First-principles data

Within HSE06 at r2SCAN's lattice, the lithium interstitial (Li$_\text{i}$) in monoclinic HfO$_2$ (charge state +1, C1 symmetry) is found to have a ⟨d(Li–O)⟩ over 2 O neighbors of the defect Li of 1.835 Å.